We ran r2SCAN+rVV10 on the band of the torsion of OH bonded to Si (one mode per cell) at the reacting site before the step Hf-O-H* + SiH(NMe2)3 → Hf-O-SiH(NMe2)2* + HNMe2 (earlier: HfCl4 binds at O-H and loses Cl as HCl, then H2O replaces the grafted group's Cl with OH, releasing HCl (three times)) on OH-terminated α-cristobalite SiO₂(101) with 4.9 single Si-OH groups per nm² (1.6 nm² cell) (remark: not checked against measurements) and found that its infrared intensity (per cell, field normal to the surface) is 24 km/mol.